Task: estimate the HISS result for interstitial O in amorphous InGaZnO4 of low density (5.53 g/cm³) (at a site where it rests at charge 0 as a peroxide ion, with O bonded to Zn at 2.06 Å, Ga at 2.23 Å, In at 2.43 Å, and O bonded to Zn at 2.03 Å, In at 2.19 Å) (remark: a learned potential made the glass; not checked against measurements, and a related check on crystals missed; one site in one model).
Answer: (0/-2) CTL below the CBM 1.36 eV and (0/-2) CTL above the VBM 2.21 eV